| Formula | Symmetry | Case | Theory | Remark | Substitution energy [eV] |
|---|---|---|---|---|---|
| Zr2TiC | P-6m2 | N at the C position (N(C)), 1 out of 8 | SevenNet-l3i5 (machine-learned potential) | - | -1.86 |
| rhombohedral Bi2Se3 | R-3m | Ta substituting for Bi, 1 in 14 | HSE06 | doubtful: it includes the strain energy of another functional's geometry | 0.20 |
| Mn5O8 | R-3m | N at the O position (N(O)) (3-fold site), 1 out of 16 | r²SCAN | - | 2.92 |
| Ti4C3N | Pm-3m | S at the N position (S(N)), 1 out of 4 | SCAN | doubtful: it includes the strain energy of another functional's geometry | 2.33 |
| Pt2Pd4B | Fddd | In at the Pd position (In(Pd)), 1 out of 16 | BEEF-vdW | doubtful: it includes the strain energy of another functional's geometry | -0.97 |
| Ca2ScBiO6 | P21/c | Sb substituting for Bi, 1 in 4 | r²SCAN | doubtful | -2.72 |
| Hg5ZnSeTe5 | P1 | Bi at the Te position (Bi(Te)) (site 4 of 5), 1 out of 15 | r2SCAN-L | doubtful: it includes the strain energy of another functional's geometry | 1.34 |
| InGa2AlSb4 | I-42m | Si at the Al position (Si(Al)), 1 out of 5 | PBEsol | doubtful | 0.86 |